DFT results

At the r2SCAN molecular dynamics level, one impact of a neutral 25 eV Ar atom on bare Si(100), with buckled dimers (p(2×2)) (incident at 55° from the normal, on a line that passes 0.80 Å from Si at the top and 1.31 Å from Si 1.4 Å below the top, slab at 0 K) (remark: not checked against measurements; not converged with the k-mesh; one trajectory, not a mean) shows a number of ruptured slab bonds left unhealed between the remaining atoms after relaxation of 3 and a N_new, new bonds in the slab between remaining atoms after relaxing of 7.
At the r2SCAN molecular dynamics level, one impact of a neutral 5 eV H atom on reconstructed a-Al2O3 surface with F (incident along the normal, on a line that passes 1.32 Å from F 0.7 Å above the top and 1.45 Å from Al 0.5 Å below the top, slab at 0 K) (remark: not checked against measurements; one trajectory, not a mean; a learned potential made the glass) shows a substrate broken-bond count (final state) of 0.00.
According to r2SCAN molecular dynamics, one impact of a neutral 5 eV Cl atom on bare amorphous InGaZnO4 (incident along the normal, aimed at a point 0.1 Å from the highest In atom, on a line that passes 1.69 Å from O at the top and 0.10 Å from In 1.2 Å below the top, slab at 0 K) (remark: not checked against measurements; one trajectory, not a mean; a learned potential made the glass) has a substrate broken-bond count (final state) of 0.00.
According to r2SCAN molecular dynamics, one impact of a neutral 35 eV Ar atom on bare (0001) surface of β-Si3N4 in a reconstructed form (incident along the normal, on a line that passes 1.78 Å from N 0.8 Å below the top and 0.46 Å from Si 1.9 Å below the top, slab at 0 K) (remark: not checked against measurements; one trajectory, not a mean) has a substrate broken-bond count (final state) of 0.00.
At the r2SCAN molecular dynamics level, one impact of a neutral 50 eV Ar atom on fluorinated monoclinic HfO2(-111) with 18.3 F per nm², after 4.6 exchanges per nm² of O for 2 F (incident along the normal, on a line that passes 0.85 Å from F 2.1 Å below the top and 1.61 Å from Hf 2.9 Å below the top, slab at 0 K) (remark: not checked against measurements; one trajectory, not a mean) shows a number of ruptured slab bonds left unhealed between the remaining atoms after relaxation of 3 and a N_new, new bonds in the slab between remaining atoms after relaxing of 3.
According to r2SCAN molecular dynamics, one impact of a neutral 15 eV Ar atom on clean (100) surface of germanium with buckled dimers in a p(2×2) arrangement (incident along the normal, on a line that passes 1.00 Å from Ge 1.6 Å below the top and 1.57 Å from Ge 3.0 Å below the top, slab at 0 K) (remark: not checked against measurements; one trajectory, not a mean) has a substrate broken-bond count (final state) of 0.00.
At the r2SCAN molecular dynamics level, one impact of a neutral 15 eV Ar atom on bare TiN(100) slab (incident along the normal, aimed at a point 0.1 Å from the highest Ti atom, on a line that passes 0.10 Å from Ti 0.2 Å below the top and 0.10 Å from N 2.2 Å below the top, slab at 0 K) (remark: not checked against measurements; one trajectory, not a mean) shows a substrate broken-bond count (final state) of 0.00.
According to r2SCAN molecular dynamics, one impact of a neutral 25 eV Ar atom on free monolayer of h-BN (incident along the normal, aimed at a point 0.1 Å from the highest B atom, on a line that passes 0.10 Å from B at the top and 1.38 Å from N at the top, slab at 0 K) (remark: not checked against measurements; one trajectory, not a mean) has a substrate broken-bond count (final state) of 0.00.